{"compound": "ZrNbSe2Te2", "space_group": "P2/m, monoclinic", "method": "vdW-DF3-opt2", "density of electronic states g(E) within roughly 0.2 eV on either side of the Fermi level [states/eV per atom]": 0.533}